Calculated properties

Q: What does DFT-r2SCAN give for Ag17Bi [C2/m]?
A: The ΔE$_f$ is 0.03 eV atom⁻¹.

Task: estimate the DFT-r2SCAN result for IrPt$_2$ [P-3m1].
Answer: density 21.61 g/cm^3, cohesive energy (E$_{coh}$) 6.10 eV atom⁻¹ and total density of states (TDOS) at E$_F$ 1.444 per eV per atom

Task: estimate the DFT-r2SCAN result for MnOs [Pm-3m].
Answer: magnetic moment per atom 1.51 μB per atom

Task: estimate the DFT-HSE06 result for DyCu₃₁O₄₈ [R3].
Answer: density 6.35 g/cm^3 and energy relative to competing phases 324 meV per atom

Q: What does RPBE give for the (001) surface of Ni5AlGe [P4/mmm] (slab: large)?
A: The DFT (RPBE) adsorption energy for C* is 0.65 eV, the DFT (RPBE) adsorption energy for O* is -0.17 eV and the ΔE_C* − ΔE_O* (RPBE) is 0.82 eV.

Q: What does DFT-r2SCAN give for a neutral Cu vacancy in Hf5Ir2Cu3AlSn4 [Cmc21] (Cu-rich)?
A: The defect formation enthalpy ΔH$_f$ is 0.77 eV.

Q: What does r2SCAN+rVV10 give for the (105) surface of Sc4ZrN5 [Immm]?
A: The surface formation energy is 1.67 J/m².

Q: What does DFT-HSE06 give for CdZnSn$_2$N$_4$ [I-4]?
A: The calculated minimum direct energy gap is 0.90 eV and the bandgap calculated with spin–orbit coupling (SOC) is 0.90 eV.